First-principles data

| Compound | System | Theory | Remark | Result |
|---|---|---|---|---|
| model SiOCH: methylated a-SiO2, 2.8 Si-CH3 nm⁻², 1.4 OH nm⁻² | reaction O-H* + SiH3Me → O-SiH2Me* + H2 (SiH3Me = methylsilane), slab cell with a surface area of 1.45 nm² | r2SCAN+rVV10 | one patch of a glass that a learned potential made; the slab may have a lower form | interatomic distance across the newly formed Si–O bond in the relaxed product 1.65 angstrom |
| Si(110) surface with each topmost Si atom bonded to one H atom | etch step (*Si)(*SiH)2SiH + H2O(g) → (*Si)(*SiH)2Si(OH) + H2(g) (H2O replacing H), 1.25 nm² slab model | r2SCAN+rVV10 | - | interatomic distance between the newly bonded Si and O atoms in the product 1.66 angstrom |